Simulation summary

With a mean-field microkinetic model on rev-vdW-DF2 (worse than guessing on published processes), we obtain for thermal atomic layer deposition of ruthenium on Ru(10-11) from (ethylbenzene)(1,3-cyclohexadiene)ruthenium and then HCOOH (doses: 10 Pa for 2 s then 100 Pa for 10 s, with 5 s purges, PhEt: ethylbenzene, chd: 1,3-cyclohexadiene) (remark: this model missed its lab check; the model has no sink for the precursor's carbon, so any that stays limits growth; rests on which adsorbates are assumed to crowd each other; the precursor may go on decomposing, so the real window may end far lower; the film may be impure; by-products leave only because the model's crowding weakens their binding) a lower bound of the atomic layer deposition temperature window, scanned over 50–400 °C of 375 °C.
Calculations on Te on O's site in monoclinic HfO2 (space group P21/c) (charge +2, on the O site with 3 Hf at 2.04 to 2.14 Å, atom: Hf with 6 O at 2.02 to 2.44 Å and 1 Te at 2.60 Å, 2.5 Å from the defect) with PBEsol ΔSCF on r2SCAN geometries (remark: such values missed their lab check, which had only other elements; the frozen core may make Hf's shifts 10 to 20% too large; less sure, as charge may have moved towards the hole) yield a Hf 4f core-level shift relative to the perfect crystal of 0.06 eV.